bare (010) surface of NiSi (space group Pnma, b < a and b < c), surface Ni atom (bonded to 6 Si; 1.4 Å below the surface's top heavy atom; one of 4 alike); r²SCAN+rVV10 (remark: the thin slab distorts; the surface is metastable, as it has a lower form); Ni-Si bond length (min) 2.30 Å; maximum Ni–Si bond length 2.50 Å